Zn3Fe2Hf3 (#189); DFT-r2SCAN; ε2 at 0.5 eV excluding the intraband (Drude) term 69; ε2 at 0.75 eV excluding the intraband (Drude) term 45; ε2 at 1 eV excluding the intraband (Drude) term 49; ε2 at 1.25 eV excluding the intraband (Drude) term 39; ε2 at 1.5 eV excluding the intraband (Drude) term 32; ε2 at 2 eV excluding the intraband (Drude) term 20
AuPt4Ca2Si3 (#115); DFT-r2SCAN; ε2 at 0.5 eV excluding the intraband (Drude) term 62; ε2 at 0.75 eV excluding the intraband (Drude) term 48; ε2 at 1 eV excluding the intraband (Drude) term 30; ε2 at 1.25 eV excluding the intraband (Drude) term 20; ε2 at 1.5 eV excluding the intraband (Drude) term 20; ε2 at 2 eV excluding the intraband (Drude) term 14
Ni2Zr3Si4 (#12); DFT-r2SCAN; ε2 at 3 eV excluding the intraband (Drude) term 14; ε2 at 5 eV excluding the intraband (Drude) term 12
TaNb14Pt (Cmmm); DFT-r2SCAN; ε2 at 3 eV excluding the intraband (Drude) term 18; ε2 at 5 eV excluding the intraband (Drude) term 18
In2ZnAg6 (#136); DFT-r2SCAN; ε2 at 3 eV excluding the intraband (Drude) term 7.7; ε2 at 5 eV excluding the intraband (Drude) term 3.1
ZnWTi2 (#123); DFT-r2SCAN; ε2 at 0.5 eV excluding the intraband (Drude) term 62; ε2 at 0.75 eV excluding the intraband (Drude) term 33; ε2 at 1 eV excluding the intraband (Drude) term 18; ε2 at 1.25 eV excluding the intraband (Drude) term 20; ε2 at 1.5 eV excluding the intraband (Drude) term 25; ε2 at 2 eV excluding the intraband (Drude) term 22
Ga12Al6Ge (R-3); DFT-r2SCAN; ε2 at 0.5 eV excluding the intraband (Drude) term 232; ε2 at 0.75 eV excluding the intraband (Drude) term 126; ε2 at 1 eV excluding the intraband (Drude) term 82; ε2 at 1.25 eV excluding the intraband (Drude) term 58; ε2 at 1.5 eV excluding the intraband (Drude) term 42; ε2 at 2 eV excluding the intraband (Drude) term 24
GaRu2Sc2 (#71); DFT-r2SCAN; ε2 at 0.5 eV excluding the intraband (Drude) term 45; ε2 at 0.75 eV excluding the intraband (Drude) term 33; ε2 at 1 eV excluding the intraband (Drude) term 37; ε2 at 1.25 eV excluding the intraband (Drude) term 34; ε2 at 1.5 eV excluding the intraband (Drude) term 28; ε2 at 2 eV excluding the intraband (Drude) term 20